DFT results

crystal; case; theory; remark; result
cyclo[CCHCHCHCH]* + O* → cyclo[CCCHCHCH]* + OH* on Ir(100); -; rev-vdW-DF2; not checked against measurements; ΔE of reaction with adsorbates at infinite separation -0.11 eV
Si3H8(ads) → SiH3SiHSiH3(ads) + H(ads) on TiSi(210) (Si termination, b < c < a setting); -; rev-vdW-DF2; "not checked against measurements; an adsorbate has partly split"; ΔE of reaction with adsorbates at infinite separation -0.42 eV
AlH2(N(CH3)3)* → AlH(N(CH3)3)* + H* on Al-terminated NiAl(100); -; optB88-vdW//rev-vdW-DF2; this method puts whole depositions too far uphill; ΔE of reaction with adsorbates at infinite separation -0.20 eV
surface reaction NH3_ads → NH2_ads + H_ads on Mo(321) with 1.2 × 10¹⁴ cm⁻² of preadsorbed C6H6; 1.67 nm² cell; r2SCAN+rVV10//rev-vdW-DF2; not checked against measurements; ΔE of reaction with adsorbates at infinite separation -1.59 eV
GeSe2 in the amorphous state; reaction Se-Se + H2S → Se-SH + H-Se of one molecule with one Se-Se bond, mean over 3 typical bonds; r2SCAN on r2SCAN+rVV10 geometries; "the same calculation in r2SCAN+rVV10 missed its lab check on reaction energies; a learned potential made the glass; many such bonds gave no path"; energy change on reaction, starting from the free gas and the gas-free glass (negative when favoured) 0.54 eV
HF(ads) → F(ads) + H(ads) on Rh(111) with 11.9 F atoms per nm² preadsorbed; 1.01 nm² cell; r2SCAN+rVV10//rev-vdW-DF2; "not checked against measurements; an adsorbed state may be short-lived; the slab's lower magnetic state isn't used"; ΔE of reaction with adsorbates at infinite separation 2.19 eV
SiIOCH(CH3)2* dissociation to CH3CH(CH3)O* and SiI* on the silicon-terminated (021) surface of C49-phase TiSi2 (a < c < b setting); -; optB88-vdW//rev-vdW-DF2; not checked against measurements; ΔE of reaction with adsorbates at infinite separation -0.62 eV
H-terminated Si(100)-(2×1) (one H per dimer atom); "etch step (*Si)2(*SiH)SiH + H(g) → (*Si)2SiH2 + *SiH (H• breaking the Si-Si dimer bond; doped with P; P in place of a subsurface Si, two bonds from the site), 1.18 nm² cell"; RPBE//r2SCAN+rVV10; "not checked against measurements; a state is metallic, and so sensitive to the k-mesh; for very heavy doping, and the dopant's effect is uncertain by about 0.1 eV"; E(product) − E(separated reactants) -1.74 eV
Ge(111) with one H on each top Ge atom; etch step (*Ge)GeBr3 + H(g) → *Ge• + GeHBr3(g) (H• breaking the last Ge-Ge back bond), 1.25 nm² cell; HSE06-D3(BJ)//r2SCAN+rVV10 with a ωB97M-V cluster correction; not checked against measurements; "ΔE (separated reactants → separated products) -0.42 eV; ΔE_rxn (separated reactants → adsorbed products, before desorption) -0.96 eV; E_des(product) 0.55 eV"
amorphous TeO2; reaction Te-O + H2O → Te-OH + H-O of one molecule with one Te-O bond, at one 2.13 Å bond picked as typical, with the attacked Te bonded to 4 O, and the leaving O to 2 Te at an angle of 132° to the bond; PBE0-D3(BJ) on r2SCAN+rVV10 geometries; "the same calculation in r2SCAN+rVV10 missed its lab check on reaction energies; a learned potential made the glass; other bonds change too"; energy change on reaction, starting from the free gas and the gas-free glass (negative when favoured) -0.05 eV
elementary step CH2N* → HCN* + H* on D0₂₃-type ZrAl3(110) with Al termination; -; r2SCAN+rVV10//rev-vdW-DF2; not checked against measurements; ΔE of reaction with adsorbates at infinite separation 0.75 eV
surface site with coordination number 5 on α-AlF3(01-12); ligand transfer F* + SiBr4 → Br* + SiFBr3, which hands Br to a top Al atom (originally bonded to 5 F), 1.92 nm² cell; rev-vdW-DF2//r2SCAN+rVV10; "not checked against measurements; the ligand ends on another atom"; "ΔE (separated reactants → separated products) -0.10 eV; E_des(product) 0.09 eV"
clean Si(001)-2×1 with +3.0% in-plane biaxial strain; reaction S (adatom) + Si (top layer) → S (top layer) + Si (adatom) (an adatom's exchange into the top layer), 2.51 nm² cell; RPBE//r2SCAN+rVV10; "not checked against measurements; a bare dimer is flat rather than buckled in some state; on this stretched face a flat dimer may be lower"; "E_rxn 1.20 eV; ΔEr (product at best site found) 0.88 eV"
the reaction AlH(CH3)2* → Al(CH3)2* + H* on Al/Co-terminated CoAl(110) precovered with 3.3 CH2CHCH2 per nm²; 0.91 nm² cell; rev-vdW-DF2; this method puts whole depositions too far uphill; ΔE of reaction with adsorbates at infinite separation -0.24 eV
hydroxylated α-cristobalite SiO2(101) (single silanols, 4.9 OH/nm²); "reaction O-AlMe(OiPr)* + OH → O-AlMe(OCMe2)* + H2O (hydrogen abstraction by a radical; following O-H* + AlMe2(OiPr) → O-AlMe(OiPr)* + CH4; the grafted Al is bonded to one O and one OH of the surface), 1.63 nm² cell"; r2SCAN+rVV10; not checked against measurements; "reaction energy with reactants and products at infinite separation -1.15 eV; energy of the adsorbed products relative to the separated reactants, prior to desorption -1.83 eV; ΔE_des (gaseous product) 0.67 eV"
the reaction SiI4* → SiI3* + I* on Mo/Si-terminated tetragonal MoSi2(110); -; optB88-vdW//rev-vdW-DF2; not checked against measurements; ΔE of reaction with adsorbates at infinite separation -0.80 eV